DFT results

Task: estimate the GAM result for monoclinic RhCu$_{5}$ (010) in C2/m, no. 12 (5.4-Å-thick slab) (remark: doubtful: it includes the strain energy of another functional's geometry).
Answer: surface energy σ 1.56 J/m^2

Task: estimate the mBEEF result for the neutral selenium vacancy (site 6 of 7) in trigonal ordered In$_{0.25}$Ga$_{0.75}$Se$_{0.875}$S$_{0.125}$ in P3m1, no. 156 (pure-element reservoirs, 48-atom supercell) (remark: doubtful: it includes the strain energy of another functional's geometry).
Answer: defect formation energy 2.90 eV

Task: estimate the vdW-DF3-opt1 result for the (11-20) surface of CoCuIn3 in P3m1 (8.8 Å film).
Answer: vacuum work function 4.51 eV

Task: estimate the r²SCAN+D3(BJ) result for Ta2ReS5Se in Cm.
Answer: near-Fermi-level density of states (DOS, window half-width ≈ 0.2 eV) 0.364 states/eV per atom

Task: estimate the HSE06 result for tetragonal Mn$_{2}$FeAl$_{3}$ (110) in P4/mmm, no. 123 (8.0-Å-thick slab) (remark: doubtful: it includes the strain energy of another functional's geometry).
Answer: surface energy σ 1.08 J/m^2

Task: estimate the r²SCAN result for rhombohedral CaZnAsH (11$\bar{2}$0) in R$\bar{3}$m, no. 166 (8.2-Å-thick slab).
Answer: surface energy σ 0.72 J/m^2

Task: estimate the SevenNet-0 (machine-learned potential) result for Gd substituting for Nb in A15 Nb3Ge in Pm-3n (1 in 24).
Answer: substitution energy E$_{sub}$ 0.78 eV

Q: What does HSE06 give for monoclinic TiSbP$_{3}$ in Pm, no. 6?
A: The v$_{t}$ (polycrystal) is 2.725 km/s and the θ$_{D}$ from the mean sound velocity is 343.7 K.

Q: What does r²SCAN give for RbCuH2 in Fd-3m?
A: The directional harmonic mean hole mass ⟨1/m$_{h}$*⟩⁻¹ is 0.758 mₑ, the Hill shear modulus is 25.68 GPa, the Young's modulus (Voigt–Reuss–Hill average) is 63.61 GPa, the Poisson's ratio ν$_{H}$ in the Hill approximation is 0.239, the longitudinal wave velocity of the polycrystalline aggregate is 4.176 km/s and the v$_{t}$ (polycrystal) is 2.447 km/s.

Q: What does GGA-PBEsol give for the (001) surface of Hf3Se4 in C2/m (11.8 Å film)?
A: The vacuum work function is 4.74 eV.

Task: estimate the HSE06 result for silicon incorporated on the germanium sublattice in tetragonal Cu$_{2}$ZnGeTe$_{4}$ in I$\bar{4}$2m, no. 121 (1 of 4 replaced) (remark: doubtful: it includes the strain energy of another functional's geometry).
Answer: substitution energy E$_{sub}$ -0.07 eV

Task: estimate the r²SCAN+rVV10 result for monoclinic Ni$_{3}$Sb$_{2}$As$_{2}$ (010) in P2$_{1}$/c, no. 14 (9.5-Å-thick slab).
Answer: near-Fermi-level density of states (DOS, window half-width ≈ 0.2 eV) 0.540 states/eV per atom

Task: estimate the r²SCAN+rVV10 result for lithium incorporated on the tungsten sublattice in tetragonal WO$_{3}$ in P4/ncc, no. 130 (1 of 8 replaced).
Answer: substitution energy E$_{sub}$ 8.96 eV

Q: What does r²SCAN give for a neutral Cu interstitial in BaNb2O6 in C2/m (27-atom cell, from the pure elements)?
A: The defect formation energy is 2.53 eV.

Task: estimate the LDA result for the (001) surface of FeCo4Ni4 in I4/mmm (5.2 Å film).
Answer: near-Fermi-level density of states (DOS, window half-width ≈ 0.2 eV) 1.554 states/eV per atom, spin polarisation near the Fermi level -73.59 % and highest spin magnetic moment among all atomic sites 3.060 μ_B

Task: estimate the r²SCAN result for hexagonal CrRh$_{2}$ (10$\bar{1}$0) in P6$_{3}$/mmc, no. 194 (6.9-Å-thick slab) (remark: doubtful).
Answer: near-Fermi-level density of states (DOS, window half-width ≈ 0.2 eV) 1.070 states/eV per atom, spin polarisation near the Fermi level 8.70 % and highest spin magnetic moment among all atomic sites 3.141 μ_B

Task: estimate the N12 result for hexagonal BaFeO$_{3}$.
Answer: near-Fermi-level density of states (DOS, window half-width ≈ 0.4 eV) 0.292 states/eV per atom, spin polarisation near the Fermi level -54.64 % and highest spin magnetic moment among all atomic sites 3.446 μ_B

Q: What does optB88-vdW give for neutral antisite titanium on the molybdenum sublattice (site 1 of 3) in trigonal Zr$_{2}$TiMo$_{3}$N$_{6}$ in P312, no. 149 (pure-element reservoirs, 36-atom supercell) (remark: doubtful: it includes the strain energy of another functional's geometry)?
A: The defect formation energy is -2.30 eV.

Q: What does rev-vdW-DF2 give for potassium incorporated on the strontium sublattice in rhombohedral SrMgPdZn in R3m, no. 160 (1 of 13 replaced)?
A: The near-Fermi-level density of states (DOS, window half-width ≈ 0.4 eV) is 0.487 states/eV per atom.

Task: estimate the WC result for a (010) surface slab of Y$_{2}$CuTe (ca. 11 Å thick, in the ordered crystal's own setting, outermost Te sites occupied by Se).
Answer: calculated energy gap 0.00 eV

Q: What does r²SCAN give for the neutral yttrium vacancy (next to 2 Se and 4 Si) in tetragonal Y$_{2}$SiSe in P4/mmm, no. 123 (pure-element reservoirs, 32-atom supercell)?
A: The defect formation energy is 5.29 eV.

Q: What does rVV10 give for Al substituting for Si in SiTe in R-3m (1 in 14)?
A: The near-Fermi-level density of states (DOS, window half-width ≈ 0.4 eV) is 0.116 states/eV per atom.

Task: estimate the MACE-MPA-0 (machine-learned potential) result for orthorhombic Nb$_{6}$AlSi$_{2}$C$_{3}$ in Cmcm, no. 63.
Answer: v$_{t}$ (polycrystal) 3.528 km/s and θ$_{D}$ from the mean sound velocity 484.1 K

Q: What does r²SCAN+SOC give for cubic Ti$_{2}$FeIr (110) in Fm$\bar{3}$m, no. 225 (6.4-Å-thick slab) (remark: doubtful)?
A: The near-Fermi-level density of states (DOS, window half-width ≈ 0.2 eV) is 0.790 states/eV per atom, the highest spin magnetic moment among all atomic sites is 2.046 μ_B and the largest magnitude of the atomic orbital moment μ$_{L}$ is 0.066 μ_B.